DFT results

Co(CH2CHCH2) adsorbed on Co/Si-terminated CoSi2(110) by rev-vdW-DF2 => d_min(Co–Si), adsorbate Co to surface Si 2.33 Å, minimum Co(ads)-Co(surf) bond distance 2.65 Å, d_min(C–Si), adsorbate C to surface Si 1.94 Å, longest Co-C bond length in the adsorbate 2.18 Å, longest C-H bond length in the adsorbate 1.10 Å, longest intra-adsorbate C-C bond length 1.50 Å